## BrPoRh, neutral vacancy on the Rh sublattice in a sheet, supercell of 36 atoms
r2SCAN meta-GGA results
remark: doubtful
IP: 5.2 eV

## weissbergite (S₂SbTl), (001)-oriented surface, 11.2-Å-thick slab
r2SCAN meta-GGA results
IP: 5.3 eV

## P₂PdW (space group P6₃/mmc), S at the P position, sublattice concentration 1/16
SevenNet-0 (machine-learned potential) results
substitution energy E_sub: -0.1 eV

## AgGaZn₂(11-20) slab (space group R3m), 5.8-Å-thick slab
DFT (PBEsol) results
surface energy γ: 0.8 J m⁻²